First-principles data

formula & symmetry & method & remark & formation energy per atom [eV atom⁻¹] \\
\hline
Ti6Ga2C & Fm-3m & DFT-PBEsol & - & -0.50 \\
monoclinic SnPt$_2$O$_6$ & C2/m & r²SCAN+D3(BJ)-ATM & - & -0.96 \\
rhombohedral AgSnCl$_3$ & R-3 & r²SCAN+rVV10 & doubtful: it includes the strain energy of another functional's geometry & -0.92 \\
RbLiPdF6 & P312 & DFT-r2SCAN & - & -2.30 \\